Simulation summary

PBEsol+D3(BJ) run on ZnCdP4 (space group Pc), +4.5% shear strain between [010] and [001] finished: E_strained − E_unstrained = 4.613 meV per atom, shearing stress = 1.590 GPa
HSE06 run on sodium pentasulfide (Na2S5) (space group C2/m) finished: CBM effective mass = 0.68 m0
PBEsol run on Ge4PbSi3 (space group R3m), -0.75% biaxial strain in the (0001) plane finished: D(E) averaged from about 0.2 eV below to about 0.2 eV above E_F = 0.167 states/eV per atom, E_strained − E_unstrained = 1.250 meV per atom, mean in-plane stress (negative in compression) = -1.090 GPa
r2SCAN run on HfNb2Si2C5 (space group R3m) (remark: without LO-TO splitting) finished: highest-frequency Γ mode without LO–TO splitting = 826 cm-1
HSE06 run on In2Ga2AlAs5 (space group I-4m2), -1.6% biaxial strain in the (001) plane finished: perpendicular strain ε_⊥ along the (001) normal = 1.503 %
BEEF-vdW run on HfPtSSe5Sn (space group P1) (remark: doubtful: the cell and its end members may not have kept one structure) finished: energy of mixing ΔE_mix (reference states: HfSnPtS6 and HfSnPtSe6, both in space group P312) = -5.902 meV per atom
HSE06 run on Ag2AsAuSe4 (space group I-4) (remark: doubtful) finished: calculated bandgap = 0.2 eV
PBEsol run on Bi2KMg2Na (space group P4mm) finished: calculated bandgap = 0.2 eV
LDA run on Cu2LiS3SeV (space group Cm) finished: bulk modulus = 31 GPa
HSE06 run on SiSn (space group P-6m2), at 0.5 GPa finished: (V − V_0)/V_0 = -0.760 %
OFR2 run on Hf2Zr2CN (space group Cmmm) finished: calculated bandgap = 0.0 eV
N12 run on Cs3AuI2 (space group I4/mmm) (remark: without LO-TO splitting) finished: highest-frequency Γ mode without LO–TO splitting = 63 cm-1